According to MACE-MPA-0+D3(BJ) (machine-learned potential), rhombohedral ordered ZnSe0.4Te0.6 (R3m) (remark: without LO-TO splitting) has a top zone-centre optical mode of 221 cm-1.